DFT results

Pb4MnSe2Te3 (I4mm), +2.4% biaxial strain in the (001) plane by WC (remark: not the ground state) → net spin moment 0.50 μ_B/atom
URuGa5 (P4/mmm), +2.4% uniaxial strain along [001], other dimensions held by PBEsol → calculated energy band gap 0.00 eV
Sr2AlBiO6 (I4/m) by SevenNet-0 (machine-learned potential) → heat of formation -2.27 eV/atom
TaWS₅ (C2/c, No. 15), P = 3 GPa by r2SCAN → d_max from S to its first coordination shell 2.954 Å, ΔV/V_0 -3.068 %